(110) FeNi5 surface (space group #123), slab thickness = 3.5 Å; DFT (PBEsol); magnetization M 1.1 μB/atom